DFT results

formula & case & functional & remark & hopping distance for the barrier crossing [Å] & maximum net displacement of a glass atom in the jump over the barrier [Å] & single-jump E$_{a}$ from the less stable side (coarser settings) [eV] & activation energy for that single hop out of the deeper well (coarser computational settings) [eV] \\
\hline
densified amorphous SiO$_{2}$ network & one Ne atom, at one cell's bottleneck, in a ring of 10 Si and 10 O atoms, centred 1.84 Å from the nearest atom of the undisturbed glass, closest contact Ne to O 2.28 Å & r2SCAN+rVV10 & the glass is a bond-switching model & 4.9 & 0.3 & 0.40 & 0.82 \\